First-principles data

Compound; System; Functional; Remark; Unpaired electrons (charge +1); Unpaired electrons (charge 0); Unpaired electrons (charge -1); Unpaired electrons (charge -2)
nordenskiöldine (CaSn(BO₃)₂); Oᵢ defect; r2SCAN with HSE06 band edges; further charges may be stable; 1; 0.00; 1; 0.00